Calculated properties

ordered SrTe₀.₅S₀.₅ (P4/mmm)
functional: MACE-MPA-0 (machine-learned potential)
energy of mixing from SrTe and SrS in the Fm-3m structure: 91.95 meV/atom